DFT results

1. Ti3VC4 (Cmmm): DFT-r2SCAN mean on site force constant (Ti) 288 N/m, mean on site force constant (V) 192 N/m, mean on site force constant (C) 256 N/m
2. CaMnGe (P4/nmm), temp. 600 K: DFT-r2SCAN cubic forces at classical thermal displacements percent of harmonic 25, four phonon percent of heat carrying phonons scattering 16, tunnelling percent of conductivity 4
3. Ba3Ho4O9 (R32): DFT-r2SCAN strongest infrared line 244 cm-1, strongest infrared line's intensity 3249 km/mol, total infrared intensity 12501 km/mol, highest polar longitudinal frequency 679 cm-1
4. Ta3O7F (Cmmm): DFT-r2SCAN cohesive energy with spin-orbit coupling 7.03 eV/atom